{"formula": "argutite (GeO₂)", "case": "antimony replacing germanium (Sb_{Ge}), q = +1, defect density 1×10²⁰ cm⁻³, without phonon-carrier scattering, orientational average", "xc": "PBEsol (partly with r2SCAN force constants) + T-matrix and Boltzmann transport", "remark": "the same calculation in r2SCAN missed its lab check on dopants that give free carriers; the defect's scattering is probably a little low", "lattice thermal conductivity at 300 K (free paths limited by boundaries to 20 nm) [W/(m K)]": 13.1, "lattice thermal conductivity at 300 K (free paths limited by boundaries to 100 nm) [W/(m K)]": 22.9, "lattice thermal conductivity at 300 K (free paths limited by boundaries to 1000 nm) [W/(m K)]": 34.0}
{"formula": "clean Cu(111) compared with amorphous SiO₂ with an OH density of 4.1 nm⁻²", "case": "initial uptake of (cyclopentadienyl)tris(dimethylamido)hafnium after the inhibitor 1,2,4-triazole (100 Pa; a full layer wherever it stays), precursor partial pressure 10 Pa", "xc": "transition-state theory on optB88-vdW//r2SCAN+rVV10 (no better than guessing on published processes)", "remark": "r2SCAN+rVV10 missed its lab check on sticking probabilities; first steps on ideal surfaces, not a film's selectivity; one patch of a glass that a learned potential made; the limits are for a further step that takes 1 s or no time; the slab has a lower form; this approach missed its lab check on selectivity; uptake on Cu(111) is rough", "lower limit of log10 of the uptake rate on Cu(111) over that on SiO2 (150 °C)": -3.8, "lower limit of log10 of the uptake rate on Cu(111) over that on SiO2 (250 °C)": -4.3, "upper limit of log10 of the uptake rate on Cu(111) over that on SiO2 (150 °C)": 0.0, "upper limit of log10 of the uptake rate on Cu(111) over that on SiO2 (250 °C)": 0.0}
{"formula": "hydroxylated α-Al2O3(0001), with 15.3 bridging OH per nm²", "case": "Al atom (in C2H6Al; bonded to 2 C, and to 2 O of the surface) of the adsorbed product of the step O-SiMe3* + Al2Me6 → O-Al2Me5* + SiMe4 (earlier: SiMe3(NMe2) binds at O-H and loses NMe2 as HNMe2), coverage 0.73 per nm²", "xc": "HSE06 ΔSCF on r2SCAN+rVV10 geometries", "remark": "its lab check passed, but had no case like this; its calibration, in a metal, may not carry over; the product may have lower forms", "core-level Al 2p3/2 binding energy (from the vacuum level of the adsorbate-free surface, calibrated to one measured line) [eV]": 77.31}
{"formula": "amorphous InGaZnO4 of low density (5.53 g/cm³)", "case": "O atom (of a hydroxyl; neighbours Ga at 1.94 Å (which has 4 O), Zn at 2.00 Å (4 O), In at 2.34 Å (5 O); H at 1.005 Å; 1.0 Å from the defect) at an O vacancy holding two H (charge +2; as one H on metal and a hydroxyl; the missing O was bonded to 2 In and 1 Zn; nearest metals In at 2.1 Å, In at 2.1 Å, Zn at 2.6 Å, Zn at 3.6 Å and Zn at 3.6 Å)", "xc": "HSE06 on r2SCAN geometries", "remark": "such values missed their lab check; a learned potential made the glass", "quadrupole coupling C_Q of ¹⁷O [MHz]": -4.03, "field-gradient asymmetry η": 0.26}
{"formula": "amorphous In-Ga-Zn oxide (In:Ga:Zn = 2:2:1)", "case": "O atom (bonded to 2 Ga and 1 Zn; 3.09 Å from the defect) at interstitial H (charge -1; as a hydroxyl; nearest metals Ga at 2.3 Å, Ga at 2.8 Å, In at 2.9 Å, Zn at 2.9 Å and In at 3.3 Å)", "xc": "LAK on r2SCAN geometries", "remark": "such values missed their lab check; a learned potential made the glass; metals trap two of the electrons, and in HSE06 such forms are almost never as stable as charge +1; includes a lasting rearrangement of the glass", "quadrupole coupling C_Q of ¹⁷O [MHz]": 4.70}
{"formula": "elementary step CH₃C(C)CHC(CH)CH₃* + * → CH₃C(C)CHC(C)CH₃* + H* on Ru(0001)", "xc": "optB88-vdW//rev-vdW-DF2", "remark": "not checked against measurements", "reaction energy (each species adsorbed separately) [eV]": -0.39}
{"formula": "a-SiO₂ with a surface OH coverage of 4.1 per nm²", "case": "reaction O-H* + Mo(NtBu)2(NMe2)2 → O-Mo(NtBu)(NHtBu)(NMe2)2* (Mo(NtBu)2(NMe2)2 = bis(tert-butylimido)bis(dimethylamido)molybdenum), slab cell with a surface area of 1.45 nm²", "xc": "ωB97M-V//r2SCAN+rVV10", "remark": "r2SCAN+rVV10 missed its lab check on barriers; a lower path may exist; one patch of a glass that a learned potential made; the adsorbed and transition states count from slightly different forms of the surface; the reference surface relaxed to a lower form; the slab has a lower form", "activation barrier (from the adsorbed state) [eV]": 0.16}
{"formula": "isolated neutral P–Ag diatomic system", "case": "lowest-energy state found, with respect to the isolated atoms", "xc": "scalar-relativistic LDA", "remark": "not checked against measurements", "interaction energy (0.25 Å apart) [eV]": 7600.9, "interaction energy (0.3 Å apart) [eV]": 5038.0, "interaction energy (0.35 Å apart) [eV]": 3503.0, "interaction energy (0.4 Å apart) [eV]": 2457.5, "interaction energy (0.45 Å apart) [eV]": 1758.5, "interaction energy (0.5 Å apart) [eV]": 1290.9}
{"formula": "beta-Si₃N₄", "case": "tantalum replacing silicon (Ta_{Si}), net charge +1 e", "xc": "r²SCAN", "remark": "such values missed their lab check", "initial-state N 1s binding-energy shift from the perfect crystal (mean over 2 atoms 1.9 Å from the defect's centre, the 3rd highest in value of 3 sorts there) [eV]": 0.71, "initial-state N 1s binding-energy shift from the perfect crystal (one atom 1.9 Å from the defect's centre, the 2nd highest in value of 3 sorts there) [eV]": 0.80, "initial-state N 1s binding-energy shift from the perfect crystal (one atom 1.9 Å from the defect's centre, the highest in value of 3 sorts there) [eV]": 1.08, "initial-state N 1s binding-energy shift from the perfect crystal (one atom 2.9 Å from the defect's centre) [eV]": 1.02, "initial-state N 1s binding-energy shift from the perfect crystal (one atom 3.2 Å from the defect's centre) [eV]": 0.77, "initial-state N 1s binding-energy shift from the perfect crystal (one atom 3.4 Å from the defect's centre) [eV]": 0.61}
{"formula": "gas-phase ion-pair process e⁻ + Pd(PF₃)₂ → Pd(PF₃)⁺ + PF₃⁻ + e⁻", "xc": "PBE0-D3(BJ)//ωB97X-D3(BJ)", "remark": "not checked against measurements", "thermochemical threshold energy at 0 K [eV]": 9.97}
{"formula": "GaSb", "sg": "No. 216", "case": "substitutional Tl on the Ga sublattice at an anti-phase boundary on (110), net charge 0 e", "xc": "r2SCAN (VASP)", "Bader charge of Tl (on the site nearest the fault plane) [e]": 0.0, "shortest Tl-Ga distance (on the site nearest the fault plane) [Å]": 2.578, "displacement of Tl off its site (on the site nearest the fault plane) [Å]": 0.15, "Bader charge of Tl (far from the fault) [e]": 0.1, "shortest Tl-Sb distance (far from the fault) [Å]": 2.825, "displacement of Tl off its site (far from the fault) [Å]": 0.00}
{"formula": "Hf in place of one Si atom in the top plane of the Si-terminated MnP-type RhSi(011) surface", "case": "indexed with b < a < c", "xc": "rev-vdW-DF2", "remark": "this method missed its lab check on pure metals; reference state: a whole plane shifted sideways, so it may depend on the slab's size", "segregation energy (from the like site 4.2 Å deep, negative if this site is favored) [eV]": -0.67}
{"formula": "splitting of the SiH-Si surface dimer at its Si-Si bond by OH⁻ dissolved in water, on a nine-atom Si(100) cage with added H termination that models silicon", "case": "1 M etchant, 3 more waters treated explicitly, associative channel", "xc": "PBE0-D3(BJ)/SMD//B3LYP-D4", "remark": "this method missed its lab check; the change with temperature is unreliable", "log10 of the Eyring rate per bond in s⁻¹ (80 °C, 1 mol/L of etchant)": 3.4}
{"formula": "gas-phase ion-pair dissociation e⁻ + RuOBr₃ → RuBr₃⁺ + O⁻ + e⁻", "xc": "ωB97M-V//ωB97X-D3(BJ)", "remark": "not checked against measurements; a ground state's spin is unsure", "thermochemical threshold energy at 0 K [eV]": 11.81}
{"formula": "amorphous ZrO2 on amorphous Al2O3", "case": "interstitial H (charge -1; 0.3 Å into the amorphous ZrO2 from the interface; nearest its centre are H at 0.0 Å, Al at 1.7 Å and Zr at 1.9 Å) in a stack", "xc": "PBEsol on HSE06 geometries", "remark": "atoms' shifts narrowly missed their lab check; one small model of the interface", "initial-state Al 2p binding-energy shift caused by the defect (one atom 1.7 Å from the defect's centre) [eV]": -0.46, "initial-state Zr 3d binding-energy shift caused by the defect (one atom 1.9 Å from the defect's centre) [eV]": -0.49, "initial-state O 1s binding-energy shift caused by the defect (mean over 2 atoms 2.3 Å from the defect's centre, the 3rd highest in value of 3 sorts there) [eV]": -0.51, "initial-state O 1s binding-energy shift caused by the defect (one atom 2.3 Å from the defect's centre, the 2nd highest in value of 3 sorts there) [eV]": -0.38, "initial-state O 1s binding-energy shift caused by the defect (one atom 2.3 Å from the defect's centre, the highest in value of 3 sorts there) [eV]": -0.11, "initial-state O 1s binding-energy shift caused by the defect (one atom 2.5 Å from the defect's centre) [eV]": -0.24}
{"formula": "isolated neutral Ca–Cd diatomic system", "case": "lowest-energy state found, with respect to the isolated atoms", "xc": "scalar-relativistic PBE0", "remark": "not checked against measurements", "interaction energy (0.6 Å apart) [eV]": 980.0, "interaction energy (0.7 Å apart) [eV]": 566.7, "interaction energy (0.8 Å apart) [eV]": 338.9, "interaction energy (0.9 Å apart) [eV]": 212.8, "interaction energy (1 Å apart) [eV]": 139.2, "interaction energy (1.1 Å apart) [eV]": 93.65}
{"formula": "gaseous Al(C2H4)(C2H5)2", "xc": "ωB97M-V//ωB97X-D3(BJ)", "ground-state spin multiplicity": 2}
{"formula": "aqueous ligand substitution [TeO(OH)₅]⁻ + C₂H₅NO₂ → [TeO(C₂H₄NO₂)(OH)₄]⁻ + H₂O", "case": "ligand, in any protonation state: glycinate", "xc": "r2SCAN-D4/SMD//B3LYP-D4 with 12 explicit outer waters", "remark": "not checked against measurements, and ωB97M-V/SMD's mean absolute error on binding constants is 1.8 log units", "log10 of the equilibrium constant at 25 °C": -6.4}
{"formula": "CH₃CCH adsorbed on the Al-terminated Al₃Ta(110) surface", "xc": "detailed balance with unit sticking on optB88-vdW//rev-vdW-DF2", "remark": "the same calculation in rev-vdW-DF2 missed its lab check on binding energies", "log10 of the desorption rate constant in s⁻¹ (200 °C)": 0.2, "log10 of the desorption rate constant in s⁻¹ (300 °C)": 3.1, "log10 of the desorption rate constant in s⁻¹ (400 °C)": 5.2}
{"formula": "the reaction CH2C* → CHC* + H* on Cu(111)", "xc": "r2SCAN+rVV10//rev-vdW-DF2", "remark": "not checked against measurements", "reaction energy (each species adsorbed separately) [eV]": 0.08}
{"formula": "fourth transition state in the aqueous cleavage of the Y-O bond of Y(OH)2(H2O)-OSi(OH)3 (a cluster model of a silicate of Y) by H2O2 (keeping its O-O bond)", "case": "3 further explicit waters, etchant at 1 mol/L, a path on which the metal first binds the new group; at this point: Y-O breaks", "xc": "B3LYP-D4/C-PCM", "Y-O distance (bond to the leaving group) [Å]": 3.128, "magnitude of the imaginary frequency [cm-1]": 88}
{"formula": "Mo₃Si", "sg": "No. 223", "case": "off-center O on the Mo site", "xc": "GGA-PBEsol", "remark": "not checked against measurements", "formation energy relative to that of O's most stable site (extreme Mo-rich limit, where a native defect costs no energy) [eV]": 0.89, "formation energy relative to that of O's most stable site (extreme Si-rich limit, where a native defect costs no energy) [eV]": 0.00, "formation energy relative to that of O's most stable site (chemical potentials midway between their two extremes) [eV]": 0.07}
{"formula": "dissociation of Al(CH₃)₃* into Al(CH₃)₂* and CH₃* on the Rh(111) surface precovered with CH₃ at 3.0 nm⁻²", "case": "lateral cell area: 1.01 nm²", "xc": "harmonic transition-state theory on r2SCAN+rVV10//rev-vdW-DF2", "remark": "the same calculation in rev-vdW-DF2 missed its lab check on clean surfaces' barriers; the layer rearranges into a higher form than its reference, and a lower one may exist; the search may have missed a lower arrangement of the layer; only an estimate, as no saddle converged; the slab's lower magnetic state isn't used; may be too fast, as any rise to the separated fragments isn't counted", "log10 of the forward rate constant in s⁻¹ (200 °C)": 10.0, "log10 of the forward rate constant in s⁻¹ (300 °C)": 10.5, "log10 of the forward rate constant in s⁻¹ (400 °C)": 10.9, "log10 of the reaction probability per collision from the gas (300 °C, if the layer doesn't block it)": 0.0}
{"formula": "Nb", "sg": "Im-3m", "case": "jump of one solute Mn atom into a neighboring Nb vacancy, 2.86 Å jump with fractional vector 0.5, 0.5, 0.5", "xc": "GGA-PBEsol", "remark": "not checked against measurements", "energy barrier [eV]": 0.94}